At the r2SCAN+rVV10 level, an m-HfO2 (011) slab in vacuum (P21/c, 12 cation layers) (bare) (remark: not checked against measurements) shows an average Bader charge on the cations of cation plane 1, counting inwards from the surface (mean of the two sides) of 2.58 e, an average Bader charge on the cations of cation plane 2, counting inwards from the surface (mean of the two sides) of 2.64 e, an average Bader charge on the cations of cation plane 3, counting inwards from the surface (mean of the two sides) of 2.65 e, an average Bader charge on the cations of cation plane 4, counting inwards from the surface (mean of the two sides) of 2.65 e, an average Bader charge on the cations of cation plane 5, counting inwards from the surface (mean of the two sides) of 2.65 e and an average Bader charge on the cations of cation plane 6, counting inwards from the surface (mean of the two sides) of 2.65 e.
At the RPBE//rev-vdW-DF2 level, the reaction Al(iPr-amd)I* → AlI* + iPr-amd* on Al-terminated θ-CuAl2(001) (iPr-amd: N,N'-diisopropylacetamidinate) shows a forward activation barrier from the adsorbed reactant of 0.28 eV.